DFT results

## the gas-phase dissociative ionization e⁻ + SnMe2I → SnMe2 + I⁺ + 2 e⁻
CCSD(T)//ωB97X-D3(BJ) results
remark: not checked against measurements
thermodynamic energy threshold E_thr at 0 K: 12.00 eV

## the gas-phase dissociative ionization e⁻ + ZrH2Cl → ZrH2⁺ + Cl + 2 e⁻
r2SCAN-D4//ωB97X-D3(BJ) results
remark: not checked against measurements; a structure keeps a stray imaginary mode
thermodynamic energy threshold E_thr at 0 K: 12.45 eV

## dissociative electron ionisation of an isolated SbOCl3 molecule giving neutral SbCl3, O⁺ and 2 outgoing electrons
ωB97M-V//ωB97X-D3(BJ) results
remark: not checked against measurements
thermodynamic energy threshold E_thr at 0 K: 15.96 eV

## gas-phase dissociative ionization e⁻ + InMe2(nPr) → InMe2⁺ + nPr + 2 e⁻
B2GP-PLYP-D3(BJ)//ωB97X-D3(BJ) results
remark: not checked against measurements
thermodynamic energy threshold E_thr at 0 K: 8.27 eV